First-principles data

## SrCu (space group #194), Zn_{Cu} (site 2 of 2), 1/16 substitution
DFT (r2SCAN) results
remark: doubtful
density of electronic states g(E) within roughly 0.4 eV on either side of the Fermi level: 0.601 states/eV per atom

## La₂CuZnSi₂ (space group #187), neutral Si_{Cu}, 24-atom supercell
hybrid DFT (HSE06) results
density of electronic states g(E) within roughly 0.4 eV on either side of the Fermi level: 0.452 states/eV per atom

## Sc₃MnAl₃Si₂ (space group #157), neutral V_{Sc}, 27-atom supercell
DFT (r2SCAN) results
remark: not the ground state
density of electronic states g(E) within roughly 0.4 eV on either side of the Fermi level: 0.411 states/eV per atom
spin polarization around the Fermi energy: -36.27 %
largest on-site spin moment: 3.221 Bohr magnetons

## La₂PdZnAs₂O₂ (space group #115)
DFT (r2SCAN) results
density of electronic states g(E) within roughly 0.4 eV on either side of the Fermi level: 0.377 states/eV per atom

## La₁₁ZrZn₁₂Sn₁₂ (space group #162)
DFT-PBEsol results
density of electronic states g(E) within roughly 0.4 eV on either side of the Fermi level: 0.333 states/eV per atom

## Mn₃Al₂B₂ (space group #65), neutral Al_{Mn} (6-fold site), 35-atom supercell
DFT (r2SCAN) results
remark: doubtful
density of electronic states g(E) within roughly 0.4 eV on either side of the Fermi level: 0.430 states/eV per atom
spin polarization around the Fermi energy: -5.04 %
net μ_spin per cell: 15.37 Bohr magnetons
largest on-site spin moment: 2.936 Bohr magnetons

## La₂Cu₃ZnAl₄ (space group #115), neutral Al_{La}, 30-atom supercell
DFT-PBEsol results
density of electronic states g(E) within roughly 0.4 eV on either side of the Fermi level: 0.500 states/eV per atom

## TaW₆Mo (space group #65), neutral V_{Mo}, 32-atom supercell
hybrid DFT (HSE06) results
density of electronic states g(E) within roughly 0.4 eV on either side of the Fermi level: 0.374 states/eV per atom

## 6R-tantalum diselenide (space group #160), P_{Se} (site 4 of 4), x_P = 25%
DFT (r2SCAN) results
density of electronic states g(E) within roughly 0.4 eV on either side of the Fermi level: 0.387 states/eV per atom

## Mn5Si3-type Zr₅Si₃, Cr_{Zr} (8-fold site), x_Cr = 5%
r2SCAN+SOC results
density of electronic states g(E) within roughly 0.4 eV on either side of the Fermi level: 0.527 states/eV per atom

## La₃AuAl₃ (space group #12), neutral V_{La} (next to 5 Al, 4 Au and 2 La), 42-atom supercell
v2-sregTM results
density of electronic states g(E) within roughly 0.4 eV on either side of the Fermi level: 0.697 states/eV per atom

## D022 vanadium trialuminide (space group #139), Ge_{V}, 1/9 substitution
HISS results
density of electronic states g(E) within roughly 0.4 eV on either side of the Fermi level: 0.253 states/eV per atom

## Pd₄CuAl₃ (space group #123)
DFT (r2SCAN) results
density of electronic states g(E) within roughly 0.4 eV on either side of the Fermi level: 0.303 states/eV per atom

## keithconnite (Pd₂₀Te₇), Cl_{Te} (12-fold site), 1/14 substitution
DFT-PBEsol results
density of electronic states g(E) within roughly 0.4 eV on either side of the Fermi level: 0.467 states/eV per atom

## TaIrCoAl (space group #99), neutral V_{Al}, 32-atom supercell
AM05 results
density of electronic states g(E) within roughly 0.4 eV on either side of the Fermi level: 0.733 states/eV per atom

## MoSi₇C₈ (space group #156)
BEEF-vdW results
density of electronic states g(E) within roughly 0.4 eV on either side of the Fermi level: 0.128 states/eV per atom

## Ti₅In₁₁ (space group #99), Zn_{In} (site 6 of 7), 1/22 substitution
r2SCAN+SOC results
density of electronic states g(E) within roughly 0.4 eV on either side of the Fermi level: 0.510 states/eV per atom

## MgLa₂Ir₄Si₃ (space group #21), Ru_{Ir} (site 2 of 3), 1/12 substitution
hybrid DFT (HSE06) results
density of electronic states g(E) within roughly 0.4 eV on either side of the Fermi level: 0.428 states/eV per atom

## ScCu9In2 (space group C2/m), neutral In vacancy, 36-atom cell
r2SCAN+rVV10+SOC results
density of electronic states g(E) within roughly 0.4 eV on either side of the Fermi level: 0.444 states/eV per atom

## HfGaAl₂ (space group #139), Zn_{Al}, 1/18 substitution
r2SCAN+SOC results
density of electronic states g(E) within roughly 0.4 eV on either side of the Fermi level: 0.304 states/eV per atom

## RhPdNiAl (space group F-43m)
hybrid DFT (HSE06) results
density of electronic states g(E) within roughly 0.4 eV on either side of the Fermi level: 0.576 states/eV per atom
spin polarization around the Fermi energy: -75.11 %
largest on-site spin moment: 1.109 Bohr magnetons

## TaNi₆Zn (space group #187), neutral Zn_{Ni} (site 1 of 2), 24-atom supercell
r2SCAN+rVV10 results
remark: doubtful: the average over energy may be far from the value at the Fermi level itself, and can even change the other way
density of electronic states g(E) within roughly 0.4 eV on either side of the Fermi level: 0.564 states/eV per atom

## K₃ScTa₂O₉ (space group #164), neutral V_{Ta}, 30-atom supercell
M11-L results
density of electronic states g(E) within roughly 0.4 eV on either side of the Fermi level: 0.527 states/eV per atom

## TiIr₂In (space group #123), neutral Nᵢ, 32-atom supercell
r2SCAN+D3(BJ) results
density of electronic states g(E) within roughly 0.4 eV on either side of the Fermi level: 0.392 states/eV per atom

## Ti₅ZnAl₄ (space group #123), neutral V_{Zn}, 40-atom supercell
OFR2 results
density of electronic states g(E) within roughly 0.4 eV on either side of the Fermi level: 0.905 states/eV per atom

## Ta₂NbMo₅ (space group #139)
HSEsol results
density of electronic states g(E) within roughly 0.4 eV on either side of the Fermi level: 0.448 states/eV per atom

## La₃Sc₂Ge₃ (space group #193)
r2SCAN+SOC results
density of electronic states g(E) within roughly 0.4 eV on either side of the Fermi level: 0.986 states/eV per atom

## Co₃Ni₄Al₇ (space group #6), neutral V_{Al} (site 1 of 7), 28-atom supercell
r2SCAN+rVV10 results
density of electronic states g(E) within roughly 0.4 eV on either side of the Fermi level: 0.502 states/eV per atom

## tin ditelluride (space group #164), neutral V_{Te}, 27-atom supercell
MS0 results
remark: doubtful
density of electronic states g(E) within roughly 0.4 eV on either side of the Fermi level: 0.553 states/eV per atom

## Mn₃SnC (space group #221), N_{C}, 1/7 substitution
DFT-PBEsol results
density of electronic states g(E) within roughly 0.4 eV on either side of the Fermi level: 0.804 states/eV per atom
spin polarization around the Fermi energy: -28.77 %
net μ_spin per cell: 19.91 Bohr magnetons
largest on-site spin moment: 0.947 Bohr magnetons

## Y₄PtGa₃ (space group #1), neutral Ptᵢ, 32-atom supercell
HISS results
density of electronic states g(E) within roughly 0.4 eV on either side of the Fermi level: 0.521 states/eV per atom

## NbIr (space group Pmma), (001) surface, 14.5 Å film
DFT-PBEsol results
density of electronic states g(E) within roughly 0.4 eV on either side of the Fermi level: 0.934 states/eV per atom